[r²SCAN] monoclinic Gd2La2NO3 (space group Pm): net magnetic moment μ = 1.72 Bohr magnetons per atom
[r2SCAN+rVV10] L12 FePt3, +0.8% biaxial strain in the (001) plane (remark: not the ground state): net magnetic moment μ = 1.18 Bohr magnetons per atom [experiment: unstrained FePt3 (disordered, Fm-3m): saturation moment per atom 1 μB (disordered by plastic deformation, 24.9 at.% Fe)]
[HSE] tetragonal AsSSc (space group P4/nmm): formation energy per atom = -1.51 eV per atom
[PBEsol+SOC] orthorhombic B4Ca2Fe4NO (space group Cmmm): D(E) averaged from about 0.4 eV below to about 0.4 eV above EF = 0.445 states/eV per atom, largest on-site spin moment = 1.378 μB, largest orbital moment magnitude on any atom = 0.027 μB
[HSE] tetragonal AgAuCu2Sn2 (space group I4mm) (remark: without LO-TO splitting): highest-frequency Γ mode without LO–TO splitting = 170 1/cm
[PBEsol+DMFT] trigonal F2LiMn3S4 (space group P-3m1), -1% uniaxial strain along [11-20]: theoretical band gap Eg = 0.00 eV
[GGA-PBEsol] tetragonal Al2As3Ga (space group I-4m2), -1.2% biaxial strain in the (110) plane: E(ε) − E(0) = 2.384 meV/atom, average of the two in-plane principal stresses (tension taken as positive) = -1.370 GPa
[N12] rhombohedral Al2NP (space group R3m): compression modulus = 117 GPa
[TM] tetragonal Ag2CdTe4Ti (space group I-42m): mean atomic volume = 31.6 Å³ per atom
[HSE] orthorhombic PtW (space group Pmma): S-wave velocity of the polycrystalline material = 2.879 km s⁻¹, Debye temperature ΘD from the average sound velocity = 386.3 K
[HSE] InFeF6 (space group P-1) (remark: doubtful: two programs disagree under PBEsol): unit-cell edge length a = 5.468 Å, unit-cell edge length b = 5.468 Å
[r2SCAN+SOC] monoclinic CdPbSe4Sn2 (space group P2/m), +1.5% uniaxial strain along [100], other dimensions held: E(ε) − E(0) = 1.533 meV/atom, σ (uniaxial, tension positive) = 1.205 GPa
[LAK] Sr2AgP (space group R-3m): formation energy per atom = -0.82 eV per atom
[PET-OMAD-S (machine-learned potential)] monoclinic ordered Mg0.25Zn0.75S0.5Te0.5 (space group Pm): G_Hill = 22.27 GPa, polycrystalline Young's modulus (Hill) = 58.70 GPa, Poisson's ratio (Voigt–Reuss–Hill average) = 0.318, longitudinal acoustic velocity (polycrystalline average) = 4.248 km s⁻¹, S-wave velocity of the polycrystalline material = 2.194 km s⁻¹, Debye temperature ΘD from the average sound velocity = 252.8 K
[B3LYP] Cu2GeSSe2 (space group Cmc21), -1.2% biaxial strain in the (010) plane: theoretical direct gap Eg,dir = 1.381 eV
[B1WC] orthorhombic FLuSe (space group Cmcm): theoretical band gap Eg = 3.43 eV
[HSE] trigonal AsIn4N3 (space group P3m1) (remark: doubtful: it includes the strain energy of another functional's geometry): formation energy per atom = 0.14 eV per atom
[GGA-PBEsol] Ca3W2N6 (space group I4/mmm), -2.4% biaxial strain in the (001) plane: mean atomic volume = 12.9 Å³ per atom
[LDA] orthorhombic CrTaW2 (space group Imm2): D(E) averaged from about 0.2 eV below to about 0.2 eV above EF = 0.435 states/eV per atom, ⟨vF⟩ = 6.716 10⁵ m/s
[MACE-MPA-0 (machine-learned potential)] TiPtAg (space group P4/nmm): lowest optical phonon frequency at Γ (imaginary shown as negative) = 76.04 1/cm
[GGA-PBEsol] orthorhombic ordered Ga0.75Al0.25As0.25P0.75 (space group Pmm2): formation energy per atom = -0.41 eV per atom
[r²SCAN] beta-Mg2O7V2, -1% biaxial strain in the (010) plane: E(ε) − E(0) = 1.373 meV/atom, average of the two in-plane principal stresses (tension taken as positive) = -1.833 GPa
[r²SCAN] orthorhombic Ge2MgSe2Te (space group Immm): direction-averaged hole mass mh (harmonic mean) = 0.110 m_e
[MACE-MPA-0 (machine-learned potential)] trigonal CdO8S2Sr (space group P-3m1): lowest optical phonon frequency at Γ (imaginary shown as negative) = -56.37 1/cm
[GGA-PBEsol] SnSi2Ge2 (space group Cm), at 1 GPa: mean atomic volume = 23.3 Å³ per atom
[GGA-PBEsol] RuRh3 (space group P-6m2): theoretical band gap Eg = 0.00 eV
[GFN1-xTB (tight binding)] In3P2As (space group Imm2) (remark: without LO-TO splitting): highest-frequency Γ mode without LO–TO splitting = 340 1/cm
[PBEsol+DMFT] monoclinic ordered TiI0.5Cl0.5Br2 (space group Pm): long-time d-shell moment in the paramagnet (maximum over sites) = 0.599 μB, largest instantaneous d-shell magnetic moment = 1.476 μB, ratio of the quasiparticle effective mass to the band mass = 1.701
[r²SCAN] monoclinic MoRh (space group P21/m), on the lattice of TaRh: theoretical band gap Eg = 0.00 eV [experiment: unstrained MoRh (phase not stated): band gap 0 eV (a metal, no gap)]
[CHGNet 0.3.0+D3(BJ) (machine-learned potential)] rhombohedral FeKLu2O6 (space group R-3) (remark: without LO-TO splitting): highest-frequency Γ mode without LO–TO splitting = 712 1/cm
[rVV10] trigonal Mo2S8TaW (space group P3m1) (remark: without LO-TO splitting): highest-frequency Γ mode without LO–TO splitting = 435 1/cm
[MACE-MPA-0 (machine-learned potential)] triclinic B2BaSe5Sr (space group P1): lowest optical phonon frequency at Γ (imaginary shown as negative) = 42.97 1/cm